DFT results

* Ti2V2Si4As3P (I4mm): DFT (PBEsol) formation energy -0.63 eV/atom
* GaInS3 (P6_3/mmc): r2SCAN meta-GGA formation energy -0.65 eV/atom
* Ba2CdF2Se2 (P-4m2): WC formation energy -2.41 eV/atom
* Br2H2Hf2SeTe (Pm): RPA@r2SCAN formation energy -1.13 eV/atom
* UB12 (Fm-3m): PBEsol+SOC formation energy -0.28 eV/atom; vs experimental value: formation enthalpy = -103.5 kcal/mol (298 K)
* AuCo4Sn5 (P4/mmm): DFT (PBEsol) formation energy 0.09 eV/atom
* Al2GaTe3 (C2/m): rev-vdW-DF2 formation energy -0.37 eV/atom
* Al2NiPt (I-4m2): RPA@r2SCAN formation energy -0.76 eV/atom
* Ga2HfMgO6 (R3): r2SCAN meta-GGA formation energy -2.78 eV/atom
* AuO3V (R-3): SCAN formation energy -1.54 eV/atom
* AgRhSnZr (F-43m): BLYP formation energy -0.32 eV/atom
* Mo2Br7Cl (Cm): r2SCAN meta-GGA (remark: doubtful: it includes the strain energy of another functional's geometry) formation energy -0.83 eV/atom
* BeCdS4Zn2 (I-42m): DFT (PBEsol) formation energy -0.84 eV/atom
* S2Sb (Pa-3): PET-OMAD-S (machine-learned potential) (remark: doubtful: it includes the strain energy of another functional's geometry) formation energy -0.02 eV/atom
* La2Ni4P3 (I-4m2): MACE-MPA-0 (machine-learned potential) formation energy -0.95 eV/atom
* Ge2Pb2Si (R3m): PET-OMat-S (machine-learned potential) formation energy 0.26 eV/atom
* Co2Cu2MoZr3 (P4mm): SevenNet-l3i5 (machine-learned potential) (remark: doubtful: it relaxed to a cell whose proportions differ from the given one's by over 8%) formation energy -0.08 eV/atom
* Ti3Co3Cu4 (P3m1): optPBE-vdW (remark: doubtful: it includes the strain energy of another functional's geometry) formation energy 0.14 eV/atom
* Al4Fe5Mn (P4/mmm): DFT (PBEsol) (remark: doubtful) formation energy -0.29 eV/atom
* Al2Ga2N3P (Cm): DFT (PBEsol) formation energy -0.69 eV/atom
* AlHfZr (P6_3/mmc): MACE-MPA-0 (machine-learned potential) formation energy -0.30 eV/atom
* Fe5Sn (P-3m1): DFT-LDA formation energy 0.05 eV/atom
* GeLuPt3 (P4mm): MACE-MPA-0 (machine-learned potential) formation energy -0.88 eV/atom
* TaOF2 (P4/mmm): r2SCAN meta-GGA formation energy -2.97 eV/atom
* Ge2PbSeTe2 (I4/mmm): DFT (PBEsol) formation energy -0.21 eV/atom
* CdBi2S4 (C2/m): MACE-MPA-0 (machine-learned potential) formation energy -0.43 eV/atom
* Mg2Ge2SbPAs2 (P1): r2SCAN meta-GGA formation energy -0.29 eV/atom
* CaGa2GeO6 (R-3): DFT-LDA (remark: doubtful: it includes the strain energy of another functional's geometry) formation energy -2.40 eV/atom
* Mo2S3Te5Ti2 (P3m1): r2SCAN+rVV10 formation energy -0.72 eV/atom
* CsGaTe2 (Ama2): PET-OMAD-S (machine-learned potential) formation energy -0.67 eV/atom
* CrMoTi2 (P4/mmm): MACE-MPA-0 (machine-learned potential) formation energy 0.03 eV/atom
* BHf4N4Zr (I4/m): vdW-DF2 formation energy -1.68 eV/atom